PBEsol+U gives rhombohedral ZnCrF6 (R-3) (uniaxial ε_[0001] = +2.4%, ε⊥ = 0) a maximum spin magnetic moment on a single atom of 1.993 μB.
r2SCAN meta-GGA predicts that SrZrGe2O7 (C2) has a hole conductivity effective mass (directional harmonic mean) of 2.155 m0.
GGA-PBEsol predicts that orthorhombic Pt2Cu3Ni3 (Fmmm) has a DOS near EF (about ±0.4 eV) of 1.359 states/eV per atom, a DOS spin polarization near EF of -17.34 %, a polycrystalline shear modulus in the Voigt-Reuss-Hill approximation of 80.22 GPa, a Young's modulus (Voigt–Reuss–Hill average) of 214.4 GPa, a maximum phonon frequency at Γ (simulation cell) of 275.5 cm-1 and a maximum spin magnetic moment on a single atom of 0.376 μB.
OFR2 gives cubic CoAl (P2_13) an atomic volume of 11.7 Å³/atom.
OFR2 gives orthorhombic VRuAgAu (Pmmm) (remark: doubtful) a formation enthalpy of 0.17 eV atom⁻¹.
HSE06 hybrid DFT predicts that orthorhombic ordered TiGe0.5Si0.5 (Pmma) has a theoretical band-gap energy of 0.00 eV.
GGA-PBEsol predicts that Ag2CdSnSTe3 (Cm) (-2% uniaxial strain along [010]) (remark: without LO-TO splitting) has a highest phonon wavenumber at q = 0 (without LO–TO splitting) of 288 cm-1.
HSE06 hybrid DFT predicts that rhombohedral Sc2ZnAl3 (R-3m) (-0.75% (0001) biaxial strain) has a theoretical band-gap energy of 0.00 eV.
r2SCAN+rVV10 predicts that tetragonal HfLiNi (I4mm) has an atomic volume of 14.9 Å³/atom.
r2SCAN+rVV10 gives tetragonal NbF4 (I4/mmm) (uniaxial strain ∥ [100]: -1%) a DOS near EF (about ±0.2 eV) of 0.484 states/eV per atom, a strain energy of 1.334 meV/atom and a uniaxial stress (+ tensile, − compressive) of -3.233 GPa.
HSE06 hybrid DFT predicts that hexagonal Lu2In (P6_3/mmc) has a theoretical band-gap energy of 0.00 eV.
PET-MAD-S 1.6 (machine-learned potential) predicts that CsRbCd2Sb2 (P4mm) has a bulk modulus K of 19 GPa.
HSE06 hybrid DFT predicts that isoferroplatinum (FePt3) (+0.8% (001) biaxial strain) (remark: not the ground state) has a theoretical band-gap energy of 0.00 eV.
DFT-LDA gives hexagonal GeHgSeTe (P-6m2) a DOS near EF (about ±0.2 eV) of 0.082 states/eV per atom.
r2SCAN meta-GGA predicts that tetragonal FePtMnNi5 (P4/mmm) has a magnetic moment per atom of 1.33 μ_B/atom.
MACE-MPA-0 (machine-learned potential) predicts that rhombohedral Sc2PO (R-3m) has a polycrystalline shear modulus in the Voigt-Reuss-Hill approximation of 45.37 GPa, a Young's modulus (Voigt–Reuss–Hill average) of 118.3 GPa, an elastic stiffness coefficient c11 of 142.0 GPa, an elastic stiffness coefficient c12 of 79.58 GPa, an elastic stiffness coefficient c13 of 73.80 GPa and an elastic stiffness coefficient c33 of 164.2 GPa.